Calculations on the gas-phase activation of NH3 by Ir(acac) to give the oxidative addition product IrH(acac)(NH2) (acac: acetylacetonate) with transition-state theory with Eckart tunneling on ωB97M-V//ωB97X-D3(BJ) (remark: this method missed its lab check on rates; in ωB97M-V at 300 °C it's limited by collisions, so only an upper bound; overstated, as the saddle lies below the reactants; may be far slower at low pressure) yield a log10 of the high-pressure-limit rate constant (cm³ molecule⁻¹ s⁻¹) at 100 °C of -9.3, a log10 of the high-pressure-limit rate constant (cm³ molecule⁻¹ s⁻¹) at 200 °C of -9.2, a log10 of the high-pressure-limit rate constant (cm³ molecule⁻¹ s⁻¹) at 300 °C of -9.2 and a log10 of the high-pressure-limit rate constant (cm³ molecule⁻¹ s⁻¹) at 400 °C of -9.2.
Calculations on the gas-phase abstraction Ru(CH2CHCHCH2)(PhEt) + H → Ru(cyclo[C(CH2CH2)CHCHCHCHCH])(CH2CHCHCH2) + H2 (PhEt: ethylbenzene) with transition-state theory with Eckart tunneling on ωB97M-V//ωB97X-D3(BJ) (remark: not checked against measurements) yield a log10 of the high-pressure-limit rate constant (cm³ molecule⁻¹ s⁻¹) at 100 °C of -16.5, a log10 of the high-pressure-limit rate constant (cm³ molecule⁻¹ s⁻¹) at 200 °C of -15.4, a log10 of the high-pressure-limit rate constant (cm³ molecule⁻¹ s⁻¹) at 300 °C of -14.7 and a log10 of the high-pressure-limit rate constant (cm³ molecule⁻¹ s⁻¹) at 400 °C of -14.1.